## RbTl2PuCl8 [#10]
r²SCAN+rVV10 results
Pu–Cl nearest-neighbor distance: 2.60 Å
Tl–Cl nearest-neighbor distance: 2.85 Å
Rb–Cl nearest-neighbor distance: 3.31 Å

## Ta2Rh9Zn [#123]
r²SCAN results
Ta–Rh nearest-neighbor distance: 2.68 Å
shortest Rh–Rh distance: 2.71 Å
Rh–Zn nearest-neighbor distance: 2.71 Å

## CrFePd6 [#123]
r²SCAN results
Fe–Pd nearest-neighbor distance: 2.71 Å
shortest Pd–Pd distance: 2.71 Å
Cr–Pd nearest-neighbor distance: 2.75 Å

## FePt2 [Cmcm]
r²SCAN results
Fe–Pt nearest-neighbor distance: 2.62 Å

## RhSe [R3m]
r²SCAN results
Rh–Se nearest-neighbor distance: 2.45 Å

## Rb3BiS3 [#198]
r²SCAN+rVV10 results
Bi–S nearest-neighbor distance: 2.54 Å
Rb–S nearest-neighbor distance: 3.26 Å

## YMnInBr6 [#163]
r²SCAN+U+rVV10 results
Mn–Br nearest-neighbor distance: 2.70 Å
Y–Br nearest-neighbor distance: 2.79 Å
In–Br nearest-neighbor distance: 3.23 Å

## Sc3GaO [#194]
r²SCAN results
Sc–O nearest-neighbor distance: 2.20 Å
Sc–Ga nearest-neighbor distance: 3.06 Å

## TmRhAl [#62]
r²SCAN results
Rh–Al nearest-neighbor distance: 2.57 Å
Tm–Rh nearest-neighbor distance: 2.83 Å

## TlAg2Np3S8 [R3m]
r²SCAN+rVV10 results
Ag–S nearest-neighbor distance: 2.52 Å
Np–S nearest-neighbor distance: 2.68 Å
Tl–S nearest-neighbor distance: 2.71 Å

## Cs2TlMg2F7 [#139]
r²SCAN results
Mg–F nearest-neighbor distance: 1.98 Å
Tl–F nearest-neighbor distance: 2.90 Å
Cs–F nearest-neighbor distance: 2.94 Å

## NiRh2Te4 [#227]
r²SCAN results
Ni–Te nearest-neighbor distance: 2.45 Å
Rh–Te nearest-neighbor distance: 2.65 Å

## Nd3Te4 [I-43d]
r²SCAN+rVV10 results
Nd–Te nearest-neighbor distance: 3.20 Å

## CsCeCdS3 [#63]
r²SCAN+rVV10 results
Cd–S nearest-neighbor distance: 2.49 Å
Ce–S nearest-neighbor distance: 2.87 Å
Cs–S nearest-neighbor distance: 3.51 Å

## Li3Mn3TiO8 [P-1]
r²SCAN+U results
Mn–O nearest-neighbor distance: 1.92 Å
Ti–O nearest-neighbor distance: 1.92 Å
Li–O nearest-neighbor distance: 2.16 Å

## Ca3ZnSc3S8 [#166]
r²SCAN results
Zn–S nearest-neighbor distance: 2.59 Å
Sc–S nearest-neighbor distance: 2.60 Å
Ca–S nearest-neighbor distance: 2.78 Å

## Fe2Co2Ge [R-3m]
r²SCAN results
Fe–Co nearest-neighbor distance: 2.44 Å
Co–Ge nearest-neighbor distance: 2.46 Å

## Li4I2BrCl [#31]
r²SCAN+rVV10 results
Li–Cl nearest-neighbor distance: 2.36 Å
Li–Br nearest-neighbor distance: 2.51 Å
Li–I nearest-neighbor distance: 2.73 Å

## Ca2Mg5Zn2Al [#127]
r²SCAN results
Mg–Zn nearest-neighbor distance: 2.74 Å
Ca–Zn nearest-neighbor distance: 2.98 Å
Mg–Al nearest-neighbor distance: 3.13 Å

## Zr2NbGe [#123]
r²SCAN results
Zr–Ge nearest-neighbor distance: 2.91 Å
Zr–Nb nearest-neighbor distance: 2.98 Å

## Rb3Ba2NpTe6 [#12]
r²SCAN+rVV10 results
Np–Te nearest-neighbor distance: 3.05 Å
Ba–Te nearest-neighbor distance: 3.46 Å
Rb–Te nearest-neighbor distance: 3.59 Å

## SrFeAl9 [P63/mmc]
r²SCAN results
Fe–Al nearest-neighbor distance: 2.43 Å
Sr–Al nearest-neighbor distance: 3.31 Å

## MgRhSn3 [C2/m]
r²SCAN results
Rh–Sn nearest-neighbor distance: 2.64 Å
Mg–Rh nearest-neighbor distance: 2.65 Å

## SrBi7Ti6O24 [#1]
r²SCAN results
Ti–O nearest-neighbor distance: 1.75 Å
Bi–O nearest-neighbor distance: 2.19 Å
Sr–O nearest-neighbor distance: 2.52 Å

## AuH3SBr3 [#7]
r²SCAN+rVV10 results
H–S nearest-neighbor distance: 1.36 Å
H–Br nearest-neighbor distance: 2.25 Å
Au–Br nearest-neighbor distance: 2.47 Å

## Ca2Ag2Ge [#12]
r²SCAN results
Ag–Ge nearest-neighbor distance: 2.61 Å
Ca–Ag nearest-neighbor distance: 3.11 Å
Ca–Ge nearest-neighbor distance: 3.11 Å

## Ta2NiRu [I4/mmm]
r²SCAN results
Ta–Ni nearest-neighbor distance: 2.72 Å
Ta–Ru nearest-neighbor distance: 2.72 Å

## InAl2SnS6 [C2/c]
r²SCAN results
Al–S nearest-neighbor distance: 2.24 Å
In–S nearest-neighbor distance: 2.57 Å
Sn–S nearest-neighbor distance: 2.61 Å

## Ti2Fe2Co2GaAl [#115]
r²SCAN results
Co–Al nearest-neighbor distance: 2.49 Å
Ti–Co nearest-neighbor distance: 2.49 Å
Ti–Fe nearest-neighbor distance: 2.49 Å
Fe–Ga nearest-neighbor distance: 2.50 Å

## TbPt2Ge2 [#129]
r²SCAN results
Pt–Ge nearest-neighbor distance: 2.42 Å
Tb–Ge nearest-neighbor distance: 3.26 Å

## U4Al7Si5 [#139]
r²SCAN results
shortest Si–Si distance: 2.67 Å
Al–Si nearest-neighbor distance: 2.76 Å
U–Si nearest-neighbor distance: 2.85 Å
shortest Al–Al distance: 2.90 Å

## Sc3MgZn [#63]
r²SCAN results
Sc–Zn nearest-neighbor distance: 2.97 Å
Sc–Mg nearest-neighbor distance: 2.98 Å